Within r2SCAN-L, Cs₂NaAsBr₂Cl₄ (space group I4/mmm, No. 139) is found to have a CBM effective mass of 0.58 m_0.